Computed values

Ir2Sn2SeS [Pc], +2.4% biaxial strain in the (010) plane / SevenNet-0 (machine-learned potential) / volume 20.4 Å³ per atom
Mg₃BN₃ [P4/mmm], +1.5% uniaxial deformation along [001], cell otherwise fixed / hybrid DFT (HSE06) / mean distance to the nearest neighbour 1.761 Å / shortest distance from N to its first shell of neighbours 1.341 Å / longest distance from N to its first shell of neighbours 2.175 Å
Rb₅CuO₂Te [P4/mmm], constrained to the Cs₅CuO₂Te lattice / SevenNet-0 (machine-learned potential) / shear modulus (Hill average) 6.17 GPa / Young's modulus (Hill average) 15.32 GPa / elastic constant C11 17.13 GPa / elastic constant C12 4.58 GPa / elastic constant C13 6.94 GPa / elastic constant C33 18.34 GPa
Zr₃NbTi₂Ge₄ [Amm2], ε_biax = +1.6% in the (100) plane, all other strains zero / PET-MAD-S 1.6 (machine-learned potential) / energy relative to the unstrained cell 8.098 meV/atom / mean in-plane stress, positive in tension 4.362 GPa
SrZnSn₂ [Cmcm] / DFT (r2SCAN) / volume 27.4 Å³ per atom
WTiS₂Se₂ [P3m1], constrained to the WZrS₂Se₂ lattice / r2SCAN+rVV10 / mean distance to the nearest neighbour 2.514 Å / mean distance from the Ti site to its 6 nearest neighbours 2.454 Å
ZrS [P6̄2m] / HSE12s / density of states within about 0.2 eV of the Fermi level 0.209 states/eV per atom
Pd₅AuIn₄ [P4/mmm], ε_biax = +3% in the (100) plane, all other strains zero / MACE-MPA-0 (machine-learned potential) / energy relative to the unstrained cell 20.35 meV/atom / mean in-plane stress, positive in tension 5.688 GPa
TaRh₅ [Cmmm], ε_biax = +1% in the (010) plane, all other strains zero / r2SCAN+SOC / density of states within about 0.2 eV of the Fermi level 0.764 states/eV per atom
CaMg2Ir [Cmcm], +1% biaxial strain in the (001) plane / DFT (PBEsol) / density of states within about 0.2 eV of the Fermi level 0.405 states/eV per atom / energy relative to the unstrained cell 1.203 meV/atom / mean in-plane stress, positive in tension 0.908 GPa
Cd₄S₂SeTe [P3m1], -2% [0001] uniaxial strain / DFT (PBEsol) / mean transverse strain 0.674 %
rutile VO₂ [P4₂/mnm] / TPSS / computed band gap 0.00 eV [experiment: VO2 (phase not stated): band gap = 0.6 eV (insulating phase)]
Zn₂MoO₄ [C2/c], +1.2% [010] uniaxial strain / DFT (PBEsol) (remark: doubtful) / mean electron mass 0.45 electron masses
Ir3Se2Te4 [C2/m], +1.5% uniaxial strain along [100], other dimensions held / DFT (PBEsol) / density of states within about 0.2 eV of the Fermi level 0.178 states/eV per atom / energy relative to the unstrained cell 3.508 meV/atom / uniaxial stress, positive in tension 3.355 GPa
ZrTi₃O₈ [Pm] / r2SCAN+rVV10 / computed band gap 2.99 eV
KHgCl₃ [Pm3̄m] / HSE12s / shear modulus (Hill average) 10.75 GPa / Young's modulus (Hill average) 29.15 GPa / elastic constant C11 55.27 GPa / elastic constant C12 23.13 GPa / elastic constant C44 8.17 GPa / Poisson's ratio (Hill average) 0.356